Bi1 Cl2 Cu1 Se1 (Pnma) by r²SCAN+rVV10 => net magnetic moment 0.00 μB/atom
FrAtBr (P4mm) by DFT-r2SCAN => net magnetic moment 0.00 μB/atom
Cr1 F6 W1 (R3) by r²SCAN+U (remark: the magnetic order is undecided) => net magnetic moment 0.75 μB/atom
Eu1 Na4 Se6 Si2 (C2) by DFT-PBE => net magnetic moment 0.54 μB/atom
CaSiN₂ (calcium silicon nitride) (P2₁2₁2₁) by DFT-r2SCAN => net magnetic moment 0.00 μB/atom
Mn1 P1 Sr1 (P4/nmm) by r²SCAN+rVV10 => net magnetic moment 0.00 μB/atom
Li4 O8 V3 (P1) by r²SCAN+U => net magnetic moment 0.07 μB/atom
Ag1 Ba1 Se2 (C2/m) by HSEsol => net magnetic moment 0.00 μB/atom